First-principles data

* 4H-SiC, substitutional Au on the Si site, 4H polytype, charge +1, spin 1, on the hexagonal site of Si, about Cs symmetry, nucleus: C with 4 Si at 1.88 to 1.89 Å, 2.92 Å from the atom with the most spin: DFT-HSE06 (remark: the ground state is unsure) A(¹³C) principal value (smallest in magnitude) 4.24 MHz, intermediate-magnitude principal value of the ¹³C hyperfine tensor 4.31 MHz, principal ¹³C hyperfine coupling constant of largest magnitude 9.70 MHz, core-polarization correction to the ¹³C Fermi-contact hyperfine coupling -1.78 MHz
* cubic diamond (C), defect pair of substitutional O and substitutional Sn, charge -1, spin 1/2, about C1 symmetry, nucleus: C with 3 C at 1.48 to 1.50 Å and 1 Sn at 2.52 Å, with the most spin: DFT-HSE06 A(¹³C) principal value (smallest in magnitude) 75.7 MHz, intermediate-magnitude principal value of the ¹³C hyperfine tensor 77.4 MHz, principal ¹³C hyperfine coupling constant of largest magnitude 296 MHz, core-polarization correction to the ¹³C Fermi-contact hyperfine coupling -87.8 MHz